Calculated properties

Q: What does HSE06 give for an Al atom (bonded to 4 O at 1.73 to 1.80 Å; 3.4 Å from the defect's centre; 2.3 Å into the amorphous Al2O3 from the interface) at an O vacancy (charge +2; 1.2 Å into the amorphous Al2O3 from the interface) in a stack of a-Al$_2$O$_3$ on a-InGa$_3$Zn$_2$O$_8$ (remark: one small model of the interface; includes a wider rearrangement of the stack; atoms move off their sites)?
A: The q$_{IAO}$(Al) in the ground state is 1.34 e.

Q: What does binary-encounter-Bethe (BEB) theory on G0W0 levels//ωB97X-D3(BJ) give for gaseous Te(iPr)2 (name: diisopropyltellurium) (remark: this method missed its lab check)?
A: The peak electron-impact total ionization cross section (TICS) is 24.1 Å².

Q: What does r²SCAN+rVV10 give for a loss peak (mostly the umbrella of CH3 bonded to C; the higher in wavenumber of 2 such) in the infrared difference spectrum (after less before, reacting groups only, field normal to the surface, 20 cm-1 line width) of the step Et* + H* → C2H6 (earlier: C2H6 dissociates at a bond to H) on clean Mo(110) (supercell cross-section 1.1 nm²) (remark: not checked against measurements; the product may have lower forms)?
A: The I$_{IR}$ lost per cell (one line of equal height) is 3.7 km/mol.

Task: estimate the r²SCAN+rVV10 result for a free-standing (100) film of 3 cation layers cut from α-PbO2-type (Pbcn) SnO2 (indexed on a 4.7 × 5.7 × 5.2 Å cell, bare) (remark: not checked against measurements).
Answer: bond length averaged over cation layer 1 as counted from each of the two surfaces 2.022 Å and bond length averaged over cation layer 2 as counted from each of the two surfaces 2.057 Å